Computed values

LAK on r2SCAN geometries run on InGaZnO4 in the amorphous state, O atom (neighbours Ga at 1.86 Å (which has 5 O), Ga at 2.01 Å (5 O), In at 2.11 Å (5 O); H at 2.21 Å; 2.21 Å from the defect) at an O vacancy holding one H (charge -1; as H on metal; the missing O was bonded to 1 In, 1 Ga and 1 Zn; nearest metals In at 1.5 Å, Ga at 1.6 Å, Ga at 2.6 Å, Ga at 3.5 Å and Ga at 3.6 Å) (remark: such values missed their lab check; a learned potential made the glass; the structure isn't a minimum in HSE06; metals trap two of the electrons, and in HSE06 such forms are almost never as stable as charge +1; the sign means little, as η is near 1) finished: quadrupole coupling C_Q of ¹⁷O = -2.73 MHz, field-gradient asymmetry η = 0.94